DFT (LDA) predicts that Ir5Al (space group P4/mmm) has an E_form of 0.12 eV atom⁻¹. DFT-PBEsol gives Y₂CuGe₆ (space group Amm2) (+1% uniaxial strain along [010]) an electronic density of states near the Fermi level (within about 0.2 eV) of 0.231 states/eV per atom, an energy relative to the unstrained structure of 0.718 meV/atom and a uniaxial stress (+ tensile, − compressive) of 1.306 GPa. HSEsol gives CdZnTe₂ (space group P4̄m2) (+2% uniaxial strain along [110]) a calculated minimum direct band gap of 1.528 eV and a median energy of optical transitions of 4.900 eV. r²SCAN+SOC predicts that La8Pt2Se2TeS3 (space group C2/m) (-2.25% biaxial strain in the (100) plane, other dimensions held) has an electronic density of states near the Fermi level (within about 0.4 eV) of 0.598 states/eV per atom.